Simulation summary

We ran r2SCAN+rVV10 on CaLaSi₂Te₆ (space group R3, No. 146) and found that its atomic volume is 33.9 Å3/atom.